{"compound": "Al on Si's site near the interface of SiO2 on Si(001) (model 3)", "system": "4-coordinated site (all O) in amorphous SiO2, 1.6 Å away from interface 2", "method": "r²SCAN", "remark": "one site in one model; shallow levels aren't counted", "most stable charge state over the full Si bandgap [e]": -1}